- BaMgAsF [P4/nmm], Mg vacancy: r²SCAN with HSE06 band edges (remark: further charges may be stable) (2+/-) CTL above the VBM 0.34 eV, (2+/-) CTL below the CBM 1.86 eV, (-/2-) CTL above the VBM 0.75 eV, (-/2-) CTL below the CBM 1.45 eV
- CuPd₂Mg [No. 225], (111) surface plane, terminated by a half layer of Pd, with Mg beneath: DFT (r2SCAN) work function φ 3.9 eV
- ScDySb [No. 129], (101) surface plane, Dy-terminated, with Dy beneath: r²SCAN+rVV10 work function φ 3.3 eV
- Ge (germanium), diffusion of interstitial Sb, charge state +1: hybrid DFT (HSE06) 3D migration barrier 0.91 eV
- CdMgTe₂ [No. 31], interstitial H atom (Hᵢ), in the growth that favours it most: r²SCAN+rVV10 with HSE06 band edges E_f(q = +1, EF = E_VBM) 0.90 eV, E_f(q = -1, EF = E_VBM) 3.23 eV
- Sr₆CaZrB₆O₁₈ [No. 148], (10-11) surface plane, Sr-terminated, with 2 O beneath, from the bulk band edges: hybrid DFT (HSE06) conduction band minimum below the vacuum level -0.4 eV
- Sr2GeO4 [P21/c], Tb on Sr's site, site 4e at 0.02 0.0 0.3, in the growth that favours it most: r²SCAN with HSE06 band edges E_f(q = +1, EF = E_VBM) -2.90 eV, E_f(q = -1, EF = E_VBM) 6.31 eV
- ZrMo2O8 [C2/m]: r²SCAN+rVV10 E_hull 26 meV atom⁻¹, cohesive energy 6.25 eV/atom, ρ 4.35 g/cm^3 [observed: ZrMo2O8 (monoclinic, C2/c): density 4.771 g/cm³ (powder, X-ray density, X-ray diffraction)]